Computed values

With r2SCAN+U shifted to the HSE06 gap, we obtain for monoclinic NaNi(SO4)F (#15) a direct optical absorption onset E_onset at 1 μm⁻¹ of 5.84 eV, a calculated absorption threshold measured from the band-gap energy of 0.08 eV, a direct optical absorption onset E_onset at 10 μm⁻¹ of 6.26 eV, a direct absorption coefficient at 589 nm of 0.00 per μm and an ideal solar cell efficiency η (thickness L = 0.5 μm, direct absorption) of 0.0 %.
With r2SCAN shifted to the HSE06 gap, we obtain for monoclinic BaMgSiS4 (#11) a direct optical absorption onset E_onset at 1 μm⁻¹ of 4.16 eV, a calculated absorption threshold measured from the band-gap energy of 0.63 eV, a direct optical absorption onset E_onset at 10 μm⁻¹ of 4.76 eV, a direct absorption coefficient at 589 nm of 0.00 per μm and an ideal solar cell efficiency η (thickness L = 0.5 μm, direct absorption) of 0.2 %.
With r2SCAN+U shifted to the HSE06 gap, we obtain for monoclinic K3UCl7 (#8) a direct optical absorption onset E_onset at 1 μm⁻¹ of 3.46 eV, a calculated absorption threshold measured from the band-gap energy of 0.23 eV, a direct optical absorption onset E_onset at 10 μm⁻¹ of 5.49 eV, a direct absorption coefficient at 589 nm of 0.00 per μm and an ideal solar cell efficiency η (thickness L = 0.5 μm, direct absorption) of 0.9 %.
Calculations on tetragonal Tl2CaCdCl6 (#99) with r2SCAN+rVV10 shifted to the HSE06 gap yield a direct optical absorption onset E_onset at 1 μm⁻¹ of 5.66 eV, a calculated absorption threshold measured from the band-gap energy of 0.39 eV, a direct optical absorption onset E_onset at 10 μm⁻¹ of 5.90 eV, a direct absorption coefficient at 589 nm of 0.00 per μm and an ideal solar cell efficiency η (thickness L = 0.5 μm, direct absorption) of 0.0 %.
Calculations on triclinic CsHg2InCl4 (#1) with r2SCAN+rVV10 shifted to the HSE06 gap yield a direct optical absorption onset E_onset at 1 μm⁻¹ of 3.03 eV, a calculated absorption threshold measured from the band-gap energy of 0.22 eV, a direct optical absorption onset E_onset at 10 μm⁻¹ of 3.85 eV, a direct absorption coefficient at 589 nm of 0.00 per μm and an ideal solar cell efficiency η (thickness L = 0.5 μm, direct absorption) of 3.8 %.
With r2SCAN+rVV10 shifted to the HSE06 gap, we obtain for GdScH2Br4 (P-6m2) a direct optical absorption onset E_onset at 1 μm⁻¹ of 3.72 eV, a calculated absorption threshold measured from the band-gap energy of 0.00 eV, a direct optical absorption onset E_onset at 10 μm⁻¹ of 3.73 eV, a direct absorption coefficient at 589 nm of 0.00 per μm and an ideal solar cell efficiency η (thickness L = 0.5 μm, direct absorption) of 0.5 %.
With r2SCAN shifted to the HSE06 gap, we obtain for tetragonal BaSr11Al4O16F4 (#89) a direct optical absorption onset E_onset at 1 μm⁻¹ of 6.36 eV, a calculated absorption threshold measured from the band-gap energy of 0.40 eV, a direct optical absorption onset E_onset at 10 μm⁻¹ of 7.09 eV, a direct absorption coefficient at 589 nm of 0.00 per μm and an ideal solar cell efficiency η (thickness L = 0.5 μm, direct absorption) of 0.0 %.
With r2SCAN+U shifted to the HSE06 gap, we obtain for monoclinic MnH2P4O12 (#14) a direct optical absorption onset E_onset at 1 μm⁻¹ of 6.78 eV, a calculated absorption threshold measured from the band-gap energy of 0.99 eV, a direct optical absorption onset E_onset at 10 μm⁻¹ of 8.70 eV, a direct absorption coefficient at 589 nm of 0.00 per μm and an ideal solar cell efficiency η (thickness L = 0.5 μm, direct absorption) of 0.0 %.
With r2SCAN+rVV10 shifted to the HSE06 gap, we obtain for triclinic C8H5BrN2S (#2) a direct optical absorption onset E_onset at 1 μm⁻¹ of 3.32 eV, a calculated absorption threshold measured from the band-gap energy of 0.03 eV, a direct optical absorption onset E_onset at 10 μm⁻¹ of 3.35 eV, a direct absorption coefficient at 589 nm of 0.00 per μm and an ideal solar cell efficiency η (thickness L = 0.5 μm, direct absorption) of 2.2 %.
Calculations on monoclinic Na2C6O6S2Cl4·2H2O (#14) with r2SCAN+rVV10 shifted to the HSE06 gap yield a direct optical absorption onset E_onset at 1 μm⁻¹ of 4.05 eV, a calculated absorption threshold measured from the band-gap energy of 0.17 eV, a direct optical absorption onset E_onset at 10 μm⁻¹ of 4.27 eV, a direct absorption coefficient at 589 nm of 0.00 per μm and an ideal solar cell efficiency η (thickness L = 0.5 μm, direct absorption) of 0.0 %.
With r2SCAN+U shifted to the HSE06 gap, we obtain for monoclinic CoV2O6 a direct optical absorption onset E_onset at 1 μm⁻¹ of 3.25 eV, a calculated absorption threshold measured from the band-gap energy of 0.03 eV, a direct optical absorption onset E_onset at 10 μm⁻¹ of 3.44 eV, a direct absorption coefficient at 589 nm of 0.00 per μm and an ideal solar cell efficiency η (thickness L = 0.5 μm, direct absorption) of 2.5 %.
With r2SCAN shifted to the HSE06 gap, we obtain for orthorhombic CaHf2TeO8 (#65) a direct optical absorption onset E_onset at 1 μm⁻¹ of 4.81 eV, a calculated absorption threshold measured from the band-gap energy of 0.75 eV, a direct optical absorption onset E_onset at 10 μm⁻¹ of 5.65 eV, a direct absorption coefficient at 589 nm of 0.00 per μm and an ideal solar cell efficiency η (thickness L = 0.5 μm, direct absorption) of 0.0 %.
Calculations on orthorhombic BaLa2O4 (#63) with r2SCAN shifted to the HSE06 gap yield a direct optical absorption onset E_onset at 1 μm⁻¹ of 4.51 eV, a calculated absorption threshold measured from the band-gap energy of 0.51 eV, a direct optical absorption onset E_onset at 10 μm⁻¹ of 5.83 eV, a direct absorption coefficient at 589 nm of 0.00 per μm and an ideal solar cell efficiency η (thickness L = 0.5 μm, direct absorption) of 0.0 %.
Calculations on CsSb(PO4)2 (P-3) with r2SCAN shifted to the HSE06 gap yield a direct optical absorption onset E_onset at 1 μm⁻¹ of 5.56 eV, a calculated absorption threshold measured from the band-gap energy of 0.32 eV, a direct optical absorption onset E_onset at 10 μm⁻¹ of 5.87 eV, a direct absorption coefficient at 589 nm of 0.00 per μm and an ideal solar cell efficiency η (thickness L = 0.5 μm, direct absorption) of 0.0 %.
With r2SCAN+rVV10 shifted to the HSE06 gap, we obtain for triclinic C3H7KN8O4 (#2) a direct optical absorption onset E_onset at 1 μm⁻¹ of 4.33 eV, a calculated absorption threshold measured from the band-gap energy of 0.04 eV, a direct optical absorption onset E_onset at 10 μm⁻¹ of 4.38 eV, a direct absorption coefficient at 589 nm of 0.00 per μm and an ideal solar cell efficiency η (thickness L = 0.5 μm, direct absorption) of 0.0 %.
Calculations on Cs7Co4F15 (P21/c) with r2SCAN+U shifted to the HSE06 gap yield a direct optical absorption onset E_onset at 1 μm⁻¹ of 5.12 eV, a calculated absorption threshold measured from the band-gap energy of 0.16 eV, a direct optical absorption onset E_onset at 10 μm⁻¹ of 7.50 eV, a direct absorption coefficient at 589 nm of 0.00 per μm and an ideal solar cell efficiency η (thickness L = 0.5 μm, direct absorption) of 0.0 %.